DFT results

With r2SCAN meta-GGA, we obtain for a neutral Pd vacancy defect (next to 8 Pd and 4 Sc) in MgScPd6 [P4/mmm, tetragonal] (32-atom cell, from the pure elements) a formation energy of 1.58 eV.

Calculations on a neutral Se vacancy defect in Ge7S3SeTe3 [P1, triclinic] (70-atom cell, from the pure elements) with SG4 (remark: doubtful: it includes the strain energy of another functional's geometry) yield a formation energy of 1.77 eV.

Calculations on a neutral Cu vacancy defect (10-fold site) in CaCu6Sb4 [P3, trigonal] (33-atom cell, from the pure elements) with GGA-PBEsol yield a formation energy of 0.27 eV.

With LAK, we obtain for neutral O at an interstitial site in BaHSI [P63mc, hexagonal] (32-atom cell, from the pure elements) (remark: doubtful: it includes the strain energy of another functional's geometry) a formation energy of -1.14 eV.

With r2SCAN meta-GGA, we obtain for a neutral C-on-Si antisite (site 11 of 11) in Ge4Si11C [Cm] (32-atom cell, from the pure elements) (remark: doubtful: it includes the strain energy of another functional's geometry) a formation energy of 1.17 eV.

With PET-OMat-S (machine-learned potential), we obtain for a neutral Au vacancy defect (site 3 of 3) in Sr2Au3Ag [Cm, monoclinic] (24-atom cell, from the pure elements) a formation energy of 1.17 eV.

Calculations on a neutral Sb vacancy defect in Hf3Zr3CoSb2 [P-62m, hexagonal] (27-atom cell, from the pure elements) with OFR2 (remark: doubtful: it includes the strain energy of another functional's geometry) yield a formation energy of 4.37 eV.

Calculations on a neutral Mn vacancy in Cs2TlMnCl6 [Fm-3m] (40-atom cell, from the pure elements) with r2SCAN-L (remark: doubtful: it includes the strain energy of another functional's geometry) yield a formation energy of 3.84 eV.

With DFT-LDA, we obtain for a neutral Si self-interstitial in Si6C [R3m, rhombohedral] (42-atom cell, Si-rich) (remark: doubtful: it includes the strain energy of another functional's geometry) a formation energy of 0.03 eV.

With PET-MAD-S 1.6 (machine-learned potential), we obtain for a neutral Y vacancy defect (next to 3 Ge and 3 Te) in Y6Ge2BiTe3 [C2/m, monoclinic] (36-atom cell, from the pure elements) a formation energy of 4.17 eV.

Calculations on a neutral Se vacancy defect (site 2 of 6) in ScSb3Se6 [P1, triclinic] (30-atom cell, from the pure elements) with optB86b-vdW (remark: doubtful: it includes the strain energy of another functional's geometry) yield a formation energy of 1.94 eV.

With SevenNet-l3i5 (machine-learned potential), we obtain for neutral F at an interstitial site in AuAsO3 [C2/m, monoclinic] (30-atom cell, from the pure elements) a formation energy of -0.86 eV.